C2H8ClNOGe (space group P-1, triclinic) by DD-RSH-CAM → theoretical band gap 8.0 eV
Co2NiSiO4 (space group Fmm2) by DFT-PBEsol (remark: doubtful: it relaxed to a cell whose proportions differ from the given one's by over 8%) → mean density of states in a window of roughly ±0.2 eV centred on EF 0.337 states/eV per atom, spin polarization near EF -99.28 %, maximum local spin moment 2.231 Bohr magnetons
AuBGeS4 (space group I-4, tetragonal) by MS0 → E_form -0.2 eV atom⁻¹
MnCoPt6Ni (space group Fmm2, orthorhombic) by PET-OMat-S (machine-learned potential) → G_VRH 92.82 GPa, Young's modulus (Voigt–Reuss–Hill average) 230.3 GPa, Poisson's ratio (Voigt–Reuss–Hill average) 0.241, vL (polycrystal) 3.931 km s⁻¹, speed of sound (shear waves, polycrystal) 2.298 km s⁻¹, Debye temperature derived from elastic moduli 314.1 K
VPt4S6Se4 (space group P3m1, trigonal) by OFR2 → theoretical band gap 0.0 eV
Mg3ZnAl2P2N8 (space group P1, triclinic) by DFT-PBEsol → lowest ω_opt(Γ) (< 0 if imaginary) 157.9 cm⁻¹
Ca2LaScCu2Se6 (space group Pm, monoclinic) by DFT-HSE06 → a 8.333 Å, b 4.005 Å, c lattice constant 8.897 Å, volumetric mass density 4.949 g/cc, average nearest-neighbour interatomic distance 2.678 Å, β (conventional cell) 102.2 degrees
V3SnO8 (space group P2, monoclinic) by rSCAN (remark: doubtful: it includes the strain energy of another functional's geometry) → E_form -2.4 eV atom⁻¹